Q: What does r2SCAN give for orthorhombic TaGaO<sub>4</sub> (No. 65)?
A: The volume is 10.9 Å³/atom.

Q: What does r2SCAN give for tetragonal Fe<sub>2</sub>Pr<sub>2</sub>O<sub>3</sub>S<sub>2</sub> (No. 139) (remark: 4f moments left out)?
A: The net magnetic moment is 0.00 μB/atom.

Task: estimate the PBEsol result for tetragonal B<sub>4</sub>CN<sub>2</sub> (No. 141).
Answer: shear modulus 276 GPa and Young's modulus 643 GPa

Task: estimate the r2SCAN result for orthorhombic CdMg<sub>2</sub>As<sub>2</sub> (No. 73).
Answer: lattice thermal conductivity in its best direction at 300 K by the Boltzmann equation in r2SCAN 1.86 W/(m K)

Task: estimate the r2SCAN result for Cs2SrSiSe4 (P21/c).
Answer: formation energy -1.48 eV/atom

Q: What does r²SCAN+U, at 300 K with vibrations give for rhombohedral FeBeSiO<sub>4</sub> (No. 146)?
A: The volume at 300 K with vibrations by r2SCAN+U is 10.82 Å³ per atom.

Task: estimate the r2SCAN result for rhombohedral Ta<sub>2</sub>Au<sub>3</sub>Cu<sub>3</sub>Te<sub>8</sub>(0001) surface (No. 160) (remark: may be polar).
Answer: surface energy 0.47 J/m2

Task: estimate the r2SCAN result for monoclinic PdB<sub>5</sub>P<sub>7</sub>O<sub>26</sub> (No. 3).
Answer: net magnetic moment 0.00 μB/atom

Q: What does r²SCAN+rVV10 give for tetragonal Hg<sub>3</sub>BaPo<sub>4</sub> (No. 121)?
A: The volume is 36.1 Å³/atom.

Task: estimate the r²SCAN+rVV10 result for VC (P63/mmc).
Answer: density 5.85 g/cm³, energy above competing phases 65 meV/atom, cohesive energy 6.88 eV/atom and states at Fermi level 0.44 per eV per atom
Experiment gives VC (NaCl-type, Fm-3m) a cohesive energy of 6.865 eV per atom. Experiment gives VC (face-centred cubic, Fm-3m) a density of 5.77 g/cm³.

Task: estimate the r2SCAN result for NiZnSi (P4/nmm).
Answer: calculated band gap 0.00 eV

Q: What does LDA give for hexagonal In<sub>3</sub>IrRh<sub>2</sub>Zr<sub>3</sub>(11-21) surface (No. 174)?
A: The surface energy is 1.68 J/m2.